{"compound": "Pmn21 WTe2(001) on F-43m BeSe(111)B, fit 4", "method": "r²SCAN+rVV10", "remark": "this method failed a lab check: work of separation", "work of separation [J/m²]": 0.463}
{"compound": "orthorhombic RuB2 (110) on top of orthorhombic InOF (100)", "method": "r²SCAN+rVV10", "shortest distance across [Å]": 1.42, "interface dipole [eV]": -0.302}
{"compound": "cubic RuAl (110) on top of hexagonal AlN (11-20), fit 2", "method": "r²SCAN+rVV10", "remark": "this method failed a lab check: work of separation", "work of separation [J/m²]": 2.49}
{"compound": "Fd-3m ZrW2(100) on P4/mmm TiAlN2(001) [rock salt (100)]", "method": "r²SCAN+rVV10", "work of separation [J/m²]": 3.39, "shortest distance across [Å]": 2.15, "contact potential [eV]": 2.52}
{"compound": "monolayer HfS2 on RuO2(110)", "method": "r²SCAN+rVV10 with HSE06 band edges", "remark": "this method failed a lab check: a barrier's change between two contacts, against spectra", "electron barrier [eV]": 0.636, "hole barrier [eV]": 1.42}
{"compound": "loellingite FeAs2 (101) on top of L-Mg2NF (001)", "method": "r²SCAN+rVV10", "work of separation [J/m²]": 1.10, "shortest distance across [Å]": 2.09, "interface dipole [eV]": 2.12}
{"compound": "As in the Pt matrix (T = 750 K)", "method": "r2SCAN", "segregation energy at the deepest site [eV]": -1.46, "volume added per dissolved atom [Å³]": 1.21}
{"compound": "Pm-3m ScAl3(110) on P63/mmc SrAgP(10-10)", "method": "r²SCAN+rVV10", "remark": "this method failed a lab check: work of separation", "work of separation [J/m²]": 1.40}
{"compound": "matlockite-type CaHBr (001) on top of hexagonal ZnO (11-20)", "method": "r²SCAN+rVV10", "work of separation [J/m²]": 0.602, "shortest distance across [Å]": 2.61, "interface dipole [eV]": -0.265}
{"compound": "tetragonal Nb4N5 (001) on top of fcc Cu (111), fit 2", "method": "r²SCAN+rVV10", "work of separation [J/m²]": 1.82, "shortest distance across [Å]": 2.05, "contact potential [eV]": -1.83}
{"compound": "R-3 BaSnF6(10-10) on P21/c TaON(100)", "method": "r²SCAN+rVV10", "work of separation [J/m²]": 1.27, "shortest distance across [Å]": 1.94, "interface dipole [eV]": -0.721}
{"compound": "hexagonal AuSn (10-11) contact on cubic BeSe (110)", "method": "r²SCAN+rVV10 with HSE06 band edges", "remark": "this method failed a lab check: a barrier's change between two metals on one substrate", "electron barrier [eV]": 1.48, "hole barrier [eV]": 1.85}